First-principles data

Q: What does r2SCAN shifted to the HSE06 gap give for SrPdUO6 (space group P-31c, trigonal)?
A: The n(E ⊥ c) at 589 nm is 2.40 and the index of refraction for c-polarized light (589 nm) is 2.11.

Q: What does r2SCAN shifted to the HSE06 gap give for monoclinic Cu2GeS3?
A: The n(589 nm) nearly ⊥ bc is 3.25, the n(589 nm) at 8° from c is 3.63 and the refractive index along the b axis at 589 nm is 3.57.

Q: What does r2SCAN+rVV10 shifted to the HSE06 gap give for C12H8CdI2N2 (space group C2/c, monoclinic)?
A: The n(589 nm) at 32° from c is 1.79, the refractive index along the b axis at 589 nm is 2.09 and the refractive index at 589 nm for light polarized at 46° to a is 2.30.

Task: estimate the r2SCAN+rVV10 shifted to the HSE06 gap result for HoAgTe2 (space group P-42_1m, tetragonal).
Answer: n(E ⊥ c) at 589 nm 3.77 and index of refraction for c-polarized light (589 nm) 3.70

Task: estimate the r2SCAN+U+rVV10 shifted to the HSE06 gap result for FeF3 (space group C2/m, monoclinic).
Answer: refractive index n for 589 nm light polarised normal to (001) 1.52, na(589 nm) 1.60 and refractive index along the b axis at 589 nm 1.60
In the lab, FeF3 (R-3c) shows a refractive index of 1.541 (at 589 nm, in the basal plane).

Q: What does r2SCAN+rVV10 shifted to the HSE06 gap give for C9H8Cl2O (space group P2_1/c, monoclinic)?
A: The n(589 nm) at 33° from c is 1.64, the refractive index along the b axis at 589 nm is 1.82 and the refractive index at 589 nm for light polarized at 28° to a is 2.01.

Q: What does r2SCAN+rVV10 shifted to the HSE06 gap give for YInCl4 (space group C2/c, monoclinic)?
A: The RI at 589 nm (close to the ab-plane normal) is 1.96, the refractive index along the b axis at 589 nm is 1.97 and the refractive index at 589 nm for light polarized at 8° to a is 2.01.

Q: What does r2SCAN+rVV10 shifted to the HSE06 gap give for K2Ba2US6 (space group C2/m, monoclinic)?
A: The RI at 589 nm (close to the ab-plane normal) is 2.18, the refractive index at 589 nm for light polarized at 8° to a is 2.32 and the refractive index along the b axis at 589 nm is 2.36.

Task: estimate the r2SCAN shifted to the HSE06 gap result for Bi2(O2)F6 (space group P2_1/c, monoclinic).
Answer: refractive index at 589 nm for light polarized at 42° to a 1.67, refractive index along the b axis at 589 nm 1.69 and n(589 nm) at 47° from c 1.77

Q: What does r2SCAN shifted to the HSE06 gap give for Li2MgPt2O6 (space group C2/m, monoclinic)?
A: The refractive index n for 589 nm light polarised normal to (001) is 2.10, the refractive index along the b axis at 589 nm is 2.35 and the na(589 nm) is 2.40.

Task: estimate the r2SCAN shifted to the HSE06 gap result for TbBO3 (space group Ama2, orthorhombic).
Answer: na(589 nm) 1.84, refractive index along the b axis at 589 nm 1.74 and index of refraction for c-polarized light (589 nm) 1.77

Q: What does r2SCAN shifted to the HSE06 gap give for NaSn2(PO4)3 (space group R-3)?
A: The n(E ⊥ c) at 589 nm is 1.61 and the index of refraction for c-polarized light (589 nm) is 1.62.

Task: estimate the r2SCAN shifted to the HSE06 gap result for RbCuBeSe2 (space group Cmme).
Answer: na(589 nm) 2.41, refractive index along the b axis at 589 nm 2.16 and index of refraction for c-polarized light (589 nm) 2.36

Q: What does r2SCAN+U shifted to the HSE06 gap give for NaLi2CeBr6 (space group R3, rhombohedral)?
A: The n(E ⊥ c) at 589 nm is 1.72 and the index of refraction for c-polarized light (589 nm) is 1.71.

Q: What does r2SCAN+rVV10 shifted to the HSE06 gap give for NaTlIn2Cl4 (space group P2/m, monoclinic)?
A: The n(589 nm) at 14° from c is 2.30, the refractive index along the b axis at 589 nm is 2.38 and the refractive index at 589 nm for light polarized at 32° to a is 2.38.

Task: estimate the r2SCAN shifted to the HSE06 gap result for KLi2AsS4 (space group I-42m, tetragonal).
Answer: n(E ⊥ c) at 589 nm 2.16 and index of refraction for c-polarized light (589 nm) 2.12

Q: What does r2SCAN+rVV10 shifted to the HSE06 gap give for Y2ZnTe4 (space group Pnma, orthorhombic)?
A: The na(589 nm) is 3.24, the refractive index along the b axis at 589 nm is 3.29 and the index of refraction for c-polarized light (589 nm) is 3.25.

Task: estimate the r2SCAN shifted to the HSE06 gap result for GaIrSe3 (space group Pnma, orthorhombic).
Answer: na(589 nm) 3.09, refractive index along the b axis at 589 nm 3.34 and index of refraction for c-polarized light (589 nm) 3.18

Task: estimate the r2SCAN+rVV10 shifted to the HSE06 gap result for PdSnS4 (space group C2/m, monoclinic).
Answer: n(589 nm) at 26° from c 4.52, refractive index along the b axis at 589 nm 4.85 and refractive index at 589 nm for light polarized at 16° to a 4.95

Q: What does r2SCAN+rVV10 shifted to the HSE06 gap give for C32H32N2O2 (space group P-1, triclinic)?
A: The refractive index at 589 nm for light polarized at 27° to a is 1.61, the RI at 589 nm (close to the ab-plane normal) is 1.94 and the refractive index at 589 nm for light polarized at 19° to b is 4.47.

Q: What does r2SCAN shifted to the HSE06 gap give for Cs2Rb2V2O7 (space group C2/m, monoclinic)?
A: The n(589 nm) at 37° from c is 1.74, the refractive index along the b axis at 589 nm is 1.83 and the refractive index at 589 nm for light polarized at 24° to a is 1.84.

Task: estimate the r2SCAN+rVV10 shifted to the HSE06 gap result for CsLuTe2 (space group P6_3/mmc, hexagonal).
Answer: n(E ⊥ c) at 589 nm 2.78 and index of refraction for c-polarized light (589 nm) 2.63

Q: What does r2SCAN+rVV10 shifted to the HSE06 gap give for WMoSe4 (space group P-6m2)?
A: The n(E ⊥ c) at 589 nm is 4.70 and the index of refraction for c-polarized light (589 nm) is 3.34.

Q: What does r2SCAN+U+rVV10 shifted to the HSE06 gap give for FeRe2O8 (space group C2/m, monoclinic)?
A: The n(589 nm) at 37° from c is 2.17, the refractive index at 589 nm for light polarized at 35° to a is 2.25 and the refractive index along the b axis at 589 nm is 2.42.

Q: What does r2SCAN shifted to the HSE06 gap give for GdErAg2S4 (space group Cmm2, orthorhombic)?
A: The na(589 nm) is 2.83, the refractive index along the b axis at 589 nm is 2.83 and the index of refraction for c-polarized light (589 nm) is 2.74.

Q: What does r2SCAN+U shifted to the HSE06 gap give for MnVF4 (space group P2_1/c, monoclinic)?
A: The n(589 nm) at 30° from c is 1.54, the refractive index along the b axis at 589 nm is 1.54 and the refractive index at 589 nm for light polarized at 51° to a is 1.55.

Task: estimate the r2SCAN+rVV10 shifted to the HSE06 gap result for Nb3SIBr6 (space group P3m1, trigonal).
Answer: n(E ⊥ c) at 589 nm 2.42 and index of refraction for c-polarized light (589 nm) 3.69

Task: estimate the r2SCAN+U shifted to the HSE06 gap result for CaFeO2Br (space group C2/m, monoclinic).
Answer: RI at 589 nm (close to the ab-plane normal) 1.92, refractive index at 589 nm for light polarized at 42° to b 2.03 and refractive index at 589 nm for light polarized at 42° to a 2.04

Q: What does r2SCAN shifted to the HSE06 gap give for Li3TlRh2O6 (space group C2/m)?
A: The refractive index n for 589 nm light polarised normal to (001) is 2.23, the na(589 nm) is 2.63 and the refractive index along the b axis at 589 nm is 2.69.

Q: What does r2SCAN shifted to the HSE06 gap give for Sb3O7F (space group Cmmm, orthorhombic)?
A: The na(589 nm) is 2.13, the refractive index along the b axis at 589 nm is 2.08 and the index of refraction for c-polarized light (589 nm) is 2.04.

Task: estimate the r2SCAN+rVV10 shifted to the HSE06 gap result for Pb4As2S6ICl (space group Pmn2_1, orthorhombic).
Answer: na(589 nm) 3.00, refractive index along the b axis at 589 nm 3.12 and index of refraction for c-polarized light (589 nm) 3.18

Q: What does r2SCAN+rVV10 shifted to the HSE06 gap give for C7H13IO5 (space group C2)?
A: The refractive index along the b axis at 589 nm is 1.66, the n(589 nm) at 3° from c is 1.68 and the n(589 nm) nearly ⊥ bc is 1.82.